Calculated properties

formula, case, functional, remark, result
amorphous Si3N4 with 4.3 NH2 and 4.3 NH per nm², "reaction N-H* + SiMe(NMe2)3 → N-SiMe(NMe2)2* + HNMe2 (SiMe(NMe2)3 = tris(dimethylamino)(methyl)silane), 1.16 nm² cell, gas at 10 Pa", transition-state theory on optB88-vdW//r2SCAN+rVV10, r2SCAN+rVV10 missed its lab check on sticking probabilities; its edge-sharing tetrahedra may be unusually reactive; one patch of a glass that a learned potential made; the slab has a lower form, "log10 of the site-normalized net reaction rate in s⁻¹ at 150 °C, with competing channels neglected -11.4; log10 of the site-normalized net reaction rate in s⁻¹ at 250 °C, with competing channels neglected -10.0; log10 of the site-normalized net reaction rate in s⁻¹ at 350 °C, with competing channels neglected -8.9; log10 of the site-normalized net reaction rate in s⁻¹ at 450 °C, with competing channels neglected -8.2"
a-SiO2 (4.1 OH/nm²), "reaction O-[C6H15Si]* + MoCl5 → O-MoCl4* + [C6H15Si]Cl at a full inhibitor layer of butyl(dimethylamino)dimethylsilane (bound by SiMe2(nBu)(NMe2) + H* → SiC6H15* + C2H7N; 2.1 per nm²), less one molecule per cell,, lateral cell area 1.45 nm², under 10 Pa of gas", transition-state theory on HSE06-D3(BJ)//r2SCAN+rVV10, not checked against measurements; one patch of a glass that a learned potential made; the slab has a lower form; with estimated vibrations, "log10 of the site-normalized net reaction rate in s⁻¹ at 250 °C, with competing channels neglected -14.9; log10 of the site-normalized net reaction rate in s⁻¹ at 400 °C, with competing channels neglected -11.9; log10 of the site-normalized net reaction rate in s⁻¹ at 550 °C, with competing channels neglected -9.9"